Simulation summary

| crystal | space group | case | method | remark | isotropic part of the ²⁹Si hyperfine tensor [MHz] | b(²⁹Si) (A∥ = a + 2b) [MHz] |
|---|---|---|---|---|---|---|
| diamond cubic elemental silicon | - | Ta<sub>Si</sub> defect, charge -1, spin 1, about Td symmetry, nucleus: Si with 4 Si at 2.36 Å, 8.05 Å from the atom with the most spin, mean of 24 alike | hybrid DFT (HSE06) | the isotropic part lacks core polarization | -0.86 | -0.03 |
| 4H-SiC | P63mc | Ti on Si's site, 4H polytype, charge -1, spin 1/2, on the quasi-cubic site of Si, about C1 symmetry, nucleus: Si with 4 C at 1.83 to 1.90 Å, 3.13 Å from the atom with the most spin | hybrid DFT (HSE06) | not fully relaxed; sensitive to the k-mesh; rough, as it's sensitive to the k-mesh; the isotropic part lacks core polarization | -32.2 | -1.34 |
| beta-trisilicon tetranitride | - | (C<sub>N</sub> + P<sub>Si</sub>) complex, charge +1, spin 1/2, on the N site with 3 Si at a mean 1.73 Å, about Cs symmetry, nucleus: Si with 4 N at 1.72 to 1.78 Å, 4.28 Å from the atom with the most spin, mean of 2 alike | hybrid DFT (HSE06) | the isotropic part lacks core polarization | -1.87 | -0.48 |